Calculated properties

compound, symmetry, system, method, result
tantalum niobium molybdenum selenide (TaNbMo2Se8), -, two-dimensional crystal, LDA, density of states within about 0.2 eV of the Fermi level 0.619 states/eV per atom
Mn3Fe3GaBi intermetallic, "P-6m2, #187", -3% axial strain in the [0001] direction, AM05, density of states within about 0.2 eV of the Fermi level 0.882 states/eV per atom; spin polarisation near the Fermi level 12.50 %; largest spin moment on one atom 2.094 μB
Cr2PI, "Pmn21, #31", -, GGA-PBE, density of states within about 0.2 eV of the Fermi level 0.673 states/eV per atom; largest spin moment on one atom 3.082 μB
Al2Mo intermetallic, "Fm-3m, #225", constrained to the Al2Cu lattice, GGA-PBEsol, density of states within about 0.2 eV of the Fermi level 1.092 states/eV per atom; mean Fermi velocity 3.586 10⁵ m/s; spin polarisation near the Fermi level -9.38 %